Calculated properties

compound & space group & case & theory & remark & E$_{surf}$ [J/m²] \\
\hline
Ti$_{2}$TaMn$_{3}$ & P4/mmm & (110) surface plane, 8.4-Å-thick slab & PET-OMat-S (machine-learned potential) & - & 2.35 \\
Cu$_{3}$Sn & P6$_{3}$/mmc & (10$\bar{1}$0) surface plane, 9.5-Å-thick slab & HSE & doubtful: it includes the strain energy of another functional's geometry & 0.97 \\
Mg$_{2}$ZnS$_{2}$Se & Cmc2$_{1}$ & (100) surface plane, 6.0-Å-thick slab & HISS & doubtful: it includes the strain energy of another functional's geometry & 0.64 \\
CaMgIn & Pnma & (001) surface plane, 17.5-Å-thick slab & HSE & doubtful: it includes the strain energy of another functional's geometry & 0.82 \\